First-principles data

The Ag_Zn defect in wurtzite zinc oxide (charge +1, spin 1, about Cs symmetry, nucleus: Zn with 4 O at 1.95 to 2.02 Å, 3.42 Å from the atom with the most spin, mean of 3 alike) was studied in DD-PBE0 on HSE06 geometries (remark: the isotropic part lacks core polarization), where its ⁶⁷Zn isotropic hyperfine interaction A_iso equals -4.92 MHz and its Zn-67 anisotropic HFCC A_dip (A∥ = A_iso + 2A_dip) equals -0.51 MHz.